First-principles data

DFT-PBE predicts that BaSrPd4Bi4 [C2/m, monoclinic] has a ⟨dNN⟩ (Bi site, 5-fold coordination) of 2.907 Å.